DFT results

1. interstitial H in amorphous In-Ga-Zn-O with an In:Ga:Zn atomic ratio of 2:1:2, charge -1, as a hydroxyl whose O is bonded to Ga at 1.90 Å, Zn at 2.06 Å, Zn at 2.24 Å, with the next O 1.57 Å from H: DFT-r2SCAN (remark: a learned potential made the glass; this method's wavenumbers just missed their lab check) harmonic ν(O-H) 2861 cm⁻¹, d(O–H) 1.008 Å, H Bader charge 0.62 e
2. amorphous Ga₂O₃ containing an H_i defect, charge -1, as a hydroxyl whose O is bonded to Ga at 1.89 Å, Ga at 1.99 Å, with the next O 1.69 Å from H: DFT-r2SCAN (remark: a learned potential made the glass; this method's wavenumbers just missed their lab check) harmonic ν(O-H) 3265 cm⁻¹, d(O–H) 0.987 Å, H Bader charge 0.62 e
3. interstitial H in amorphous InGaZnO4 (cooled at 270 K/ps), charge +1, as a hydroxyl whose O is bonded to Zn at 1.95 Å, In at 2.22 Å, Zn at 2.24 Å, with the next O 2.17 Å from H: DFT-r2SCAN (remark: a learned potential made the glass; this method's wavenumbers just missed their lab check) harmonic ν(O-H) 3608 cm⁻¹, d(O–H) 0.974 Å, H Bader charge 0.59 e
4. interstitial H in amorphous In-Ga-Zn-O with an In:Ga:Zn atomic ratio of 5:1:6, charge +1, as a hydroxyl whose O is bonded to Zn at 2.10 Å, In at 2.25 Å, In at 2.32 Å, with the next O 2.27 Å from H: DFT-r2SCAN (remark: a learned potential made the glass; this method's wavenumbers just missed their lab check) harmonic ν(O-H) 3602 cm⁻¹, d(O–H) 0.973 Å, H Bader charge 0.56 e
5. interstitial H in amorphous In-Ga-Zn-O with an In:Ga:Zn atomic ratio of 3:2:1, charge -1, as a hydroxyl whose O is bonded to Zn at 1.96 Å, In at 2.12 Å, with the next O 1.49 Å from H: DFT-r2SCAN (remark: a learned potential made the glass; this method's wavenumbers just missed their lab check) harmonic ν(O-H) 2560 cm⁻¹, d(O–H) 1.023 Å, H Bader charge 0.61 e
6. interstitial H in amorphous In-Ga-Zn-O with an In:Ga:Zn atomic ratio of 1:2:1, charge -1, as a hydroxyl whose O is bonded to Ga at 1.85 Å, In at 2.13 Å, with the next O 1.59 Å from H: DFT-r2SCAN (remark: a learned potential made the glass; this method's wavenumbers just missed their lab check) harmonic ν(O-H) 3001 cm⁻¹, d(O–H) 0.999 Å, H Bader charge 0.64 e
7. hydrogen interstitial (H_i) in amorphous In-Ga oxide with In:Ga = 3:1, charge -1, as a hydroxyl whose O is bonded to In at 2.21 Å, In at 2.22 Å, with the next O 1.79 Å from H: DFT-r2SCAN (remark: a learned potential made the glass; this method's wavenumbers just missed their lab check) harmonic ν(O-H) 3326 cm⁻¹, d(O–H) 0.987 Å, H Bader charge 0.61 e
8. interstitial H in amorphous In-Ga-Zn-O with an In:Ga:Zn atomic ratio of 1:1:2, charge +1, as a hydroxyl whose O is bonded to Zn at 2.01 Å, Zn at 2.08 Å, In at 2.36 Å, with the next O 2.63 Å from H: DFT-r2SCAN (remark: a learned potential made the glass; this method's wavenumbers just missed their lab check) harmonic ν(O-H) 3682 cm⁻¹, d(O–H) 0.970 Å, H Bader charge 0.58 e
9. interstitial H in amorphous In-Ga-Sn-O with an In:Ga:Sn atomic ratio of 4:1:1, charge +1, as a hydroxyl whose O is bonded to In at 2.20 Å, In at 2.28 Å, In at 2.34 Å, with the next O 1.65 Å from H: DFT-r2SCAN (remark: a learned potential made the glass; this method's wavenumbers just missed their lab check) harmonic ν(O-H) 3092 cm⁻¹, d(O–H) 0.993 Å, H Bader charge 0.60 e
10. interstitial H in amorphous In-Ga-Zn-O with an In:Ga:Zn atomic ratio of 2:2:1, charge +1, as a hydroxyl whose O is bonded to Zn at 1.99 Å, In at 2.07 Å, with the next O 1.85 Å from H: DFT-r2SCAN (remark: a learned potential made the glass; this method's wavenumbers just missed their lab check) harmonic ν(O-H) 3496 cm⁻¹, d(O–H) 0.976 Å, H Bader charge 0.60 e
11. interstitial H in amorphous In-Zn oxide (In:Zn = 1:5), charge -1, as a hydroxyl whose O is bonded to Zn at 2.03 Å, Zn at 2.04 Å, In at 2.42 Å, with the next O 1.69 Å from H: DFT-r2SCAN (remark: a learned potential made the glass; this method's wavenumbers just missed their lab check) harmonic ν(O-H) 3025 cm⁻¹, d(O–H) 1.001 Å, H Bader charge 0.62 e
12. hydrogen interstitial (H_i) in amorphous In-Zn oxide with In:Zn = 1:1, charge -1, as a hydroxyl whose O is bonded to Zn at 2.04 Å, Zn at 2.11 Å, Zn at 2.14 Å, with the next O 2.02 Å from H: DFT-r2SCAN (remark: a learned potential made the glass; this method's wavenumbers just missed their lab check) harmonic ν(O-H) 3557 cm⁻¹, d(O–H) 0.974 Å, H Bader charge 0.59 e
13. interstitial H in amorphous In-Ga-Zn-O with an In:Ga:Zn atomic ratio of 3:1:1, charge +1, as a hydroxyl whose O is bonded to In at 2.20 Å, In at 2.21 Å, In at 2.38 Å, with the next O 1.69 Å from H: DFT-r2SCAN (remark: a learned potential made the glass; this method's wavenumbers just missed their lab check) harmonic ν(O-H) 2904 cm⁻¹, d(O–H) 1.009 Å, H Bader charge 0.63 e
14. hydrogen interstitial (H_i) in amorphous In-Zn oxide with In:Zn = 1:2, charge -1, as a hydroxyl whose O is bonded to Zn at 2.07 Å, Zn at 2.09 Å, Zn at 2.20 Å, with the next O 1.99 Å from H: DFT-r2SCAN (remark: a learned potential made the glass; this method's wavenumbers just missed their lab check) harmonic ν(O-H) 3523 cm⁻¹, d(O–H) 0.976 Å, H Bader charge 0.56 e
15. hydrogen interstitial (H_i) in amorphous In-Ga oxide with In:Ga = 1:2, charge -1, as a hydroxyl whose O is bonded to Ga at 1.89 Å, In at 2.10 Å, with the next O 1.67 Å from H: DFT-r2SCAN (remark: a learned potential made the glass; this method's wavenumbers just missed their lab check) harmonic ν(O-H) 3121 cm⁻¹, d(O–H) 0.996 Å, H Bader charge 0.63 e
16. hydrogen interstitial (H_i) in amorphous Ga-Zn oxide with Ga:Zn = 1:2, charge +1, as a hydroxyl whose O is bonded to Zn at 2.01 Å, Zn at 2.04 Å, Zn at 2.05 Å, with the next O 2.42 Å from H: DFT-r2SCAN (remark: a learned potential made the glass; this method's wavenumbers just missed their lab check) harmonic ν(O-H) 3706 cm⁻¹, d(O–H) 0.969 Å, H Bader charge 0.59 e
17. hydrogen interstitial (H_i) in amorphous In-Zn oxide with In:Zn = 5:1, charge -1, as a hydroxyl whose O is bonded to In at 2.17 Å, In at 2.17 Å, In at 2.18 Å, with the next O 1.34 Å from H: DFT-r2SCAN (remark: a learned potential made the glass; this method's wavenumbers just missed their lab check) harmonic ν(O-H) 2147 cm⁻¹, d(O–H) 1.048 Å, H Bader charge 0.65 e
18. interstitial H in amorphous In-Ga-Zn-O with an In:Ga:Zn atomic ratio of 1:1:4, charge -1, as a hydroxyl whose O is bonded to Ga at 1.91 Å, Zn at 2.06 Å, Zn at 2.46 Å, with the next O 1.82 Å from H: DFT-r2SCAN (remark: a learned potential made the glass; this method's wavenumbers just missed their lab check) harmonic ν(O-H) 3365 cm⁻¹, d(O–H) 0.983 Å, H Bader charge 0.61 e
19. interstitial H in amorphous In-Ga oxide (In:Ga = 1:1), charge +1, as a hydroxyl whose O is bonded to Ga at 1.90 Å, In at 2.28 Å, In at 2.56 Å, with the next O 1.96 Å from H: DFT-r2SCAN (remark: a learned potential made the glass; this method's wavenumbers just missed their lab check) harmonic ν(O-H) 3496 cm⁻¹, d(O–H) 0.979 Å, H Bader charge 0.61 e
20. interstitial H in amorphous In-Ga-Zn oxide (In:Ga:Zn = 3:1:2), charge +1, as a hydroxyl whose O is bonded to Ga at 1.91 Å, Zn at 1.92 Å, with the next O 1.84 Å from H: DFT-r2SCAN (remark: a learned potential made the glass; this method's wavenumbers just missed their lab check) harmonic ν(O-H) 3306 cm⁻¹, d(O–H) 0.988 Å, H Bader charge 0.61 e
21. interstitial H in amorphous In-Ga-Zn-O with an In:Ga:Zn atomic ratio of 4:1:1, charge +1, as a hydroxyl whose O is bonded to Zn at 2.12 Å, In at 2.18 Å, In at 2.34 Å, with the next O 1.89 Å from H: DFT-r2SCAN (remark: a learned potential made the glass; this method's wavenumbers just missed their lab check) harmonic ν(O-H) 3334 cm⁻¹, d(O–H) 0.987 Å, H Bader charge 0.60 e
22. interstitial H in amorphous Ga-Zn oxide (Ga:Zn = 1:1), charge +1, as a hydroxyl whose O is bonded to Zn at 1.91 Å, Zn at 1.99 Å, Ga at 2.35 Å, with the next O 1.69 Å from H: DFT-r2SCAN (remark: a learned potential made the glass; this method's wavenumbers just missed their lab check) harmonic ν(O-H) 3163 cm⁻¹, d(O–H) 0.993 Å, H Bader charge 0.61 e
23. hydrogen interstitial (H_i) in amorphous Ga-Zn oxide with Ga:Zn = 1:5, charge +1, as a hydroxyl whose O is bonded to Zn at 1.95 Å, Zn at 2.00 Å, with the next O 1.89 Å from H: DFT-r2SCAN (remark: a learned potential made the glass; this method's wavenumbers just missed their lab check) harmonic ν(O-H) 3386 cm⁻¹, d(O–H) 0.983 Å, H Bader charge 0.62 e
24. interstitial H in amorphous In-Ga-Zn-O with an In:Ga:Zn atomic ratio of 2:1:1, charge -1, as a hydroxyl whose O is bonded to Zn at 2.03 Å, In at 2.12 Å, In at 2.59 Å, with the next O 2.32 Å from H: DFT-r2SCAN (remark: a learned potential made the glass; this method's wavenumbers just missed their lab check) harmonic ν(O-H) 3580 cm⁻¹, d(O–H) 0.975 Å, H Bader charge 0.59 e